Simulation summary

Calculations on PtAl2 [Fm-3m] (fluorite-type structure, in hydrostatic tension) with r2SCAN yield a hydrostatic tensile stress at a mean linear strain of 0.8% of 3.23 GPa, a hydrostatic tensile stress at a mean linear strain of 2% of 7.42 GPa, a hydrostatic tensile stress at a mean linear strain of 4% of 12.9 GPa, a hydrostatic tensile stress at a mean linear strain of 6% of 16.8 GPa, a hydrostatic tensile stress at a mean linear strain of 8% of 19.5 GPa and a hydrostatic tensile stress at a mean linear strain of 10% of 21.2 GPa.
Calculations on CoAl [Pm-3m] (in hydrostatic tension) with r2SCAN (remark: run without spin, though a magnetic state lies lower at the highest stress) yield a hydrostatic tensile stress at a mean linear strain of 12% of 32.8 GPa, a hydrostatic tensile stress at a mean linear strain of 14% of 33.7 GPa, a hydrostatic tensile stress at a mean linear strain of 16% of 33.9 GPa, a hydrostatic tensile stress at a mean linear strain of 18% of 33.7 GPa and a hydrostatic tensile stress at a mean linear strain of 20% of 33.1 GPa.